Calculated properties

Crystal, Space group, System, Theory, Result
ZrAuAg₂, Pmm2, -, WC, theoretical VBM–CBM gap 0.00 eV
TiSi₃C₄, P4̄m2, at 8 GPa, MS2, theoretical VBM–CBM gap 1.27 eV
ScKTe₂, R3m, -, SevenNet-0 (machine-learned potential), volume 36.7 Å³ per atom
HfRuRhGa, F4̄3m, +1.5% biaxial strain in the (001) plane, rev-vdW-DF2, volume 15.4 Å³ per atom